First-principles data

Crystal & Symmetry & Method & Calculated direct gap E$_{g}$^dir [eV] \\
\hline
MoUK2O6 & I4/mmm, No. 139 & hybrid DFT (HSE06) & 1.28 \\
C6H8N2NiO4S & Cmcm & hybrid DFT (HSE06) & 3.85 \\